First-principles data

At the HSE06 hybrid DFT level, Ti<sub>3</sub>Cu<sub>2</sub>O<sub>7</sub> in C2/m shows a magnetic moment of 0.00 μB per atom.
According to r2SCAN+rVV10, MnBiSe<sub>2</sub>Br in R-3m has a volume of 26.8 Å³ per atom.
At the r2SCAN meta-GGA level, InY<sub>2</sub>Ge<sub>2</sub> in P4/mbm shows a formation energy of -0.81 eV per atom.
At the r2SCAN meta-GGA level, CsAg2ZrF8 in P-1 shows a density of 4.84 g/cm³, an energy above competing phases of 38 meV/atom, a cohesive energy of 4.33 eV/atom and a states at Fermi level of 0.08 per eV per atom.